Relaxed structures from a DFT study of the gas-phase ligand exchange RuOF4 + Al(C2H5)3 → RuO(C2H5)F3 + Al(C2H5)2F

They can include metastable forms and fragments. Learned potentials proposed many of the starting structures.

A free molecule (2 C, 3 F, 5 H, 1 O and 1 Ru atoms, singlet), relaxed in ωB97X-D3(BJ):
12
pbc="F F F"
Ru -0.75 1.137 0.471
C 0.528 -0.451 0.589
H 1.482 -0.016 0.917
H 0.075 -1.118 1.334
C 0.593 -1.06 -0.8
H 0.988 -0.345 -1.537
H -0.392 -1.421 -1.129
H 1.276 -1.924 -0.767
F -1.596 1.616 -1.088
F 0.71 1.959 -0.365
F -2.056 -0.204 0.472
O -0.857 1.828 1.903

The products' complex (1 Al, 6 C, 4 F, 15 H, 1 O and 1 Ru atoms, singlet), relaxed in ωB97X-D3(BJ):
28
pbc="F F F"
Ru 0.754 -1.28 -1.55
F 2.548 -1.689 -1.706
F 1.183 0.193 -2.6
F 0.903 0.41 -0.209
F -1.123 -0.446 -1.193
O -0.03 -2.495 -2.211
Al -0.811 0.929 -0.039
C -1.179 2.663 -0.841
H -2.275 2.74 -0.98
H -0.943 3.436 -0.085
C -0.458 2.98 -2.16
H -0.714 3.98 -2.549
H 0.637 2.942 -2.041
H -0.708 2.247 -2.944
C -1.433 0.417 1.747
H -1.71 -0.654 1.787
H -2.373 0.959 1.958
C -0.405 0.732 2.849
H -0.773 0.488 3.861
H 0.535 0.174 2.702
H -0.134 1.801 2.857
C 1.031 -2.044 0.381
H 0.105 -1.768 0.903
H 1.878 -1.461 0.758
C 1.312 -3.529 0.318
H 1.581 -3.861 1.336
H 0.436 -4.106 -0.011
H 2.165 -3.756 -0.337
